Computed values

RbZnIn₂P₃ (space group P4₂/mmc, tetragonal) by HSE06 → calculated band gap Eg 1.13 eV
bismuth pyrotitanate (space group Ima2, orthorhombic) by r²SCANh → magnetic moment 0.00 μ_B/atom
Y5ZrN4F4 (space group R-3m) by r²SCAN+D4, for the best-conducting or the mean polarisation → lowest plasmon resonance energy (max-conductivity or avg. polarization) 2.74 eV
Tl₂In₄Ga₄Te₁₉ (space group P-4, tetragonal), temperature: 600, carriers: electrons, doping: 19 by r2SCAN → AMSET n-type PF_best/PF_worst at 600 K and the optimal doping for the best axis 1.0, peak n-type ZT at 600 K with an assumed lattice thermal conductivity 0.36, deformation potential Ξ of the conduction band 0.6 eV, electronic contribution to the dielectric constant as entered in AMSET 11.7, zero-frequency dielectric constant ε(0) given to AMSET 25.2, effective polar phonon frequency in energy units 11 meV
Ge3SeS2 (space group P21/m) by r²SCAN+rVV10 → shear modulus of elasticity 19 GPa, Young's modulus (Y) 46 GPa
MoTc₂C₂ (space group P6₃/mmc, hexagonal) by r2SCAN → shear modulus of elasticity 227 GPa, Young's modulus (Y) 563 GPa
aluminium sulphide (space group Pnma, orthorhombic) by r2SCAN → density 2.41 g/cm3, energy relative to competing phases -77 meV/atom, E_coh per atom 4.46 eV atom⁻¹ [measured: Al2S3 (P61): cohesive energy = 4.59 eV per atom (heats of formation); Al2S3 (wurtzite, P63mc): density = 2.55 g/cm³]
Zr₄O₅N₂ (space group I4cm, tetragonal), (111)-oriented surface by r2SCAN → surface formation energy 1.21 J m-2
Tl₂In₂Ga₂Te₉ (space group P-4, tetragonal) by HSE06 → calculated minimum direct energy gap 1.49 eV
CdAl₃Sb₄ (space group I-42m, tetragonal) by r2SCAN → calculated band gap Eg 0.00 eV
LiAg₂SbSeS₃ (space group Pc, monoclinic) by r2SCAN → density 4.47 g/cm3, energy relative to competing phases 23 meV/atom, E_coh per atom 3.09 eV atom⁻¹
KTeOF3 (space group P21) by DD-RSH-CAM with spin-orbit coupling → calculated band gap Eg 8.86 eV
Be2Si3CN4 (space group C2) by HSE06 → volume per atom 8.7 Å³/atom
NdScTe₆ (space group C2/m, monoclinic) by r²SCAN+rVV10 → shear modulus of elasticity 23 GPa, Young's modulus (Y) 59 GPa
RuRh₃AgP₁₂ (space group R-3, rhombohedral) by r²SCAN+rVV10 → formation energy from the elements -0.55 eV atom⁻¹
Na4YSb3Se8 (space group R-3m), (10-11) surface by r2SCAN → surface formation energy 0.35 J m-2
PtCu3Ga4Al4 (space group P-43m) by r2SCAN → formation energy from the elements -0.33 eV atom⁻¹
KNbS2 (space group P63/mmc) by HSE06 → calculated minimum direct energy gap 1.54 eV
CoNiBe₂ (space group P4/mmm, tetragonal) by r²SCAN+rVV10 → bulk modulus B 212 GPa
Ni3O4 (space group Cmmm) by r²SCAN+U → largest site-resolved magnetic moment 1.66 Bohr magnetons, magnetisation μ0M 0.00 T, energy by which FM order is favored over the best competing order -105.4 meV per magnetic atom
BaHfS3 (space group Pnma) by r²SCAN+rVV10 → shear modulus of elasticity 39 GPa, Young's modulus (Y) 102 GPa
Ca2IrNbO6 (space group P21/c) by r²SCAN with independent particles and HSE06's gap, at 589 nm → birefringence at 589 nm (if below the direct band gap) 0.079, n at 589 nm (for ħω < direct Eg) 2.59
ZnAl₂SnN₄ (space group I-4, tetragonal), (112)-oriented surface by r2SCAN (remark: may be polar) → surface formation energy 2.46 J m-2
PdAu₂Po₃Te₃ (space group P31m, trigonal) by r2SCAN → magnetic moment 0.00 μ_B/atom
Ga5Sb4P (space group I-4), temperature: 300 by r2SCAN → highest principal lattice thermal conductivity (LTC) at room temperature from an r2SCAN phonon BTE calculation 18.60 W/m-K, isotope-pure κph at room temperature, averaged over directions (BTE, r2SCAN) 18.82 W/m-K, r2SCAN BTE 4ph share of heat-carrying phonon scattering at room temperature 9.6 %, thermal-conductivity-weighted median phonon mean free path at room temperature from r2SCAN BTE calculations 389.8 nm, lattice thermal conductivity along the a axis at room temperature from the Boltzmann transport equation with r2SCAN 18.60 W/m-K, lattice thermal conductivity along the b axis at room temperature (BTE, r2SCAN) 18.60 W/m-K
MgPd₃O₆ (space group Cmmm, orthorhombic) by HSE06 → magnetic moment 0.00 μ_B/atom
Cs2SnO3 (space group C2/m) by r2SCAN → formation energy from the elements -1.66 eV atom⁻¹
GeO2 (space group I-42d) by r2SCAN → bulk modulus B 28 GPa [measured: GeO2 (amorphous): bulk modulus = 23.9 GPa]
Hg₂Mo₂O₇ (space group P-1, triclinic) by r2SCAN → density 6.74 g/cm3, energy relative to competing phases 41 meV/atom, E_coh per atom 4.51 eV atom⁻¹
Hf₂Ni₄Cu (space group C2/m, monoclinic) by r2SCAN → density 11.63 g/cm3, energy relative to competing phases 104 meV/atom, E_coh per atom 5.38 eV atom⁻¹, density of states at the Fermi level 0.45 per eV per atom
β-trisilicon tetranitride (space group P6₃/m, hexagonal) by Boltzmann equation in the hybrid HSE06 → coherence fraction κC/κL at room temperature (HSE06, BTE) 0.10 %, κL,max/κL,min (HSE06, 300 K) 2.4, κL along the lowest-κL direction (HSE06, 300 K) 137.84 W/m-K, mean relative phonon linewidth at room temperature (HSE06) 0.2 %, average lattice thermal conductivity at room temperature from the Boltzmann transport equation (HSE06) 200.27 W/m-K [measured: thermal conductivity = 30 W/(m K) (ceramic, hot-pressed with sintering aids)]
Sn₂TaMoO₆ (space group Fm-3m, cubic) by Meep, on r²SCAN+U with the gap of HSE06 → WGP extinction ratio at 365 nm 13.1 dB, wire grid polarizer transmission (365 nm) 77 %